Simulation summary

Task: estimate the DFT (r2SCAN) result for an O vacancy with added 2 H near the interface of amorphous Al2O3 on β-Ga2O3(-201) (1.1 Å into the β-Ga2O3 from interface 1) (remark: one site in one model; the passivant doesn't stay bonded at the defect; includes a wider rearrangement of the stack; not checked against measurements).
Answer: binding energy (positive if bound) relative to 2 separate atoms of interstitial H 4.3 Å into the β-Ga2O3 (Fermi level at the VBM of β-Ga2O3) 0.29 eV and binding energy (positive if bound) relative to 2 separate atoms of interstitial H 4.3 Å into the β-Ga2O3 (Fermi level at mid-gap of β-Ga2O3) 0.15 eV